Computed values

We ran PBE0-D3(BJ)//ωB97X-D3(BJ) on the gas-phase ion-pair formation e⁻ + GeH2(NMe2) → GeH(NMe2)⁺ + H⁻ + e⁻ (remark: not checked against measurements) and found that its thermochemical threshold energy at 0 K is 9.35 eV.
When the ionizing collision of an electron with a free NbF5 molecule producing NbF4 + F⁺ + 2e is calculated with B2GP-PLYP-D3(BJ)//ωB97X-D3(BJ) (remark: not checked against measurements), the thermochemical threshold energy at 0 K is 22.67 eV.
We ran B2GP-PLYP-D3(BJ)//ωB97X-D3(BJ) on the gas-phase ion-pair formation e⁻ + Zr(NEtMe)2 → Zr(NEtMe)⁻ + NEtMe⁺ (rearranged) + e⁻ (remark: not checked against measurements; a ground state's spin is unsure; spin-contaminated; an electronic state is unsure) and found that its thermochemical threshold energy at 0 K is 8.73 eV.
We ran ωB97M-V//ωB97X-D3(BJ) on the gas-phase ion-pair formation e⁻ + Ir(hfac)(cod) → Ir(cod)⁺ + hfac⁻ + e⁻ (cod: 1,5-cyclooctadiene, hfac: hexafluoroacetylacetonato) (remark: not checked against measurements) and found that its thermochemical threshold energy at 0 K is 7.30 eV.